Computed values

Sc2MgAu2Zn2Al (P-4m2); r2SCAN; C11 174 GPa; C12 41.6 GPa; C13 89.1 GPa; C33 125 GPa; C44 67.9 GPa; C66 20.3 GPa
CaBiAlO4 (Cmcm); r2SCAN; VB1–VB2 splitting 0.00 eV
Ca2ZnSbP (P21/m); r2SCAN+rVV10; energy above the ground-state hull 44 meV/atom; cohesive energy per atom 3.50 eV/atom; ρ 3.77 g/cm^3; ΔHf (incl. SOC) -1.013 eV/atom
Ca2RhIn3 (P6_3/mmc); r2SCAN; (ρλ)_max (worst transport axis) 22.6 ×10⁻¹⁶ Ω m²
Ru4Zn3 (I4/mmm); r2SCAN; Ru 4d orbital occupancy per atom 7.4; centroid of the occupied Ru 4d PDOS (EF = 0) -3.05 eV; Zn 3d orbital occupancy per atom 10; centroid of the occupied Zn 3d PDOS (EF = 0) -7.63 eV
Rb6VP4 (P63mc); r2SCAN+rVV10; magnetization 0.031 T; spin polarization at the Fermi level -100 %
ZnBeS2 (P-4m2); HSE06; theoretical electronic band gap 4.11 eV
Co6NiRh (P-6m2); r2SCAN; mean atomic volume 11.2 Å³ per atom